DFT results

Within RPBE, the (11-20) surface of ZrTiCS (R3m) (8.4 Å film) (remark: doubtful: it includes the strain energy of another functional's geometry) is found to have a surface energy γ of 1.7 J/m2.
Within CHGNet 0.3.0 (machine-learned potential), the (11-20) surface of SbAs (R3m) (8.1 Å film) is found to have a surface energy γ of 0.1 J/m2.
B2 Fe1 Ni1 (100) (#31) (slab thickness = 6.1 Å) was studied in PET-MAD-S 1.6 (machine-learned potential), where its surface energy γ equals 3.1 J/m2.
Within RPBE, C4 Hf2 Nb1 Ta1 (110) (#123) (slab thickness = 11.4 Å) (remark: doubtful: it includes the strain energy of another functional's geometry) is found to have a surface energy γ of 1.4 J/m2.
Within r2SCAN+rVV10, Sn1 Ti3 (001) (#63) (slab thickness = 9.4 Å) (remark: doubtful: it includes the strain energy of another functional's geometry) is found to have a surface energy γ of 1.9 J/m2.
Within PET-MAD-S 1.6 (machine-learned potential), Ag2 Al1 Mg1 (110) (#225) (slab thickness = 4.6 Å) is found to have a surface energy γ of 0.9 J/m2.
Within PBE+D3, Al2 Si1 (10-10) (#164) (slab thickness = 12.3 Å) (remark: doubtful: it includes the strain energy of another functional's geometry) is found to have a surface energy γ of 1.2 J/m2.
FeSi-type ruthenium monosilicide (001) (#198) (slab thickness = 21.3 Å) was studied in r2SCAN+D3(BJ)-ATM, where its surface energy γ equals 2.5 J/m2.